First-principles data

formula  symmetry  system  functional  remark  result
kermesite (Sb$_2$OS$_2$)  -  vanadium on the antimony site, Wyck. 2i, x/a = 0.04, y/b = 0.67, z/c = 0.13  DFT-HSE06  further charges may be stable  (2+/0) thermodynamic transition level above the valence band edge 0.86 eV; (2+/0) thermodynamic transition level below the conduction band edge 1.10 eV
4H-SiC  -  chromium diffusing interstitially, q = 0  DFT-r2SCAN  At the highest saddle the closed shell isn't the lowest electronic state; If the spin changes on the way, to 2 unpaired electrons, the barrier in r2SCAN in the smaller cell could be as low as 3.01 eV; If the spin changes on the way, to 4 unpaired electrons, the barrier in r2SCAN could be as low as 2.60 eV; If the spin changes on the way, to 4 unpaired electrons, the barrier in HSE06 could be as low as 2.50 eV; this method missed its lab check  energy barrier for diffusion within the (0 0 1) plane 3.33 eV
Ta2MoO6  C2/m  (110) surface, ending in O over O and Ta, from the bulk band edges  DFT-HSE06  -  EA 3.87 eV
Sr$_3$Ge$_2$B$_6$O$_{16}$(0 1 0) slab  P-1  Sr-terminated, with O beneath, from the bulk band edges  DFT-HSE06  -  ionization energy 6.79 eV
Bi$_2$OS$_2$  C2/m  -  DFT-HSE06  -  calculated bandgap in the monolayer limit 2.73 eV
CeSn$_3$(1 1 0) slab  Pm-3m  terminated by half a plane of Sn, with CeSn beneath  DFT-r2SCAN  -  azimuthally averaged tensile surface stress 0.3 N/m
MgGa$_2$SiAs$_4$  I-42m  aluminum on the magnesium site (AlMg)  DFT-HSE06  -  (+/0) thermodynamic transition level above the valence band edge 1.54 eV; (+/0) thermodynamic transition level below the conduction band edge 0.01 eV
AgInTe2  I-42d  interstitial H, in the growth that favours it most  r2SCAN+rVV10 with HSE06 band edges  -  formation energy with the Fermi level at midgap 1.69 eV